First-principles data

compound; space group; case; theory; remark; result
HfZrSi2O8; P2; -; DFT-LDA; doubtful; hole effective mass (harmonic mean over directions) 1.991 m_0
ordered Ba0.5Sr0.5O; R-3m; (0001) plane strained biaxially by -1.5%; DFT (PBE); doubtful; hole effective mass (harmonic mean over directions) 1.067 m_0
ScPb2TaO6; C2/m; -; DFT (PBE); -; hole effective mass (harmonic mean over directions) 0.765 m_0
baddeleyite-type TaNO; -; -0.75% strain applied along the [100] axis; DFT-LDA; -; "hole effective mass (harmonic mean over directions) 1.233 m_0; strain energy 0.689 meV atom⁻¹; σ_uniaxial (tensile > 0) -2.595 GPa"
ordered In0.5Al1.5O3; Cm; -; DFT (PBEsol); doubtful; hole effective mass (harmonic mean over directions) 2.198 m_0
SrAgSCl; P4/nmm; -; DFT (PBEsol); -; hole effective mass (harmonic mean over directions) 0.811 m_0
cubic K3ScF6; Fm-3m; -; DFT (PBEsol); doubtful; hole effective mass (harmonic mean over directions) 5.332 m_0
CaSrTi2O6; P4/mmm; at 1.5 GPa; DFT (PBE); doubtful; hole effective mass (harmonic mean over directions) 1.167 m_0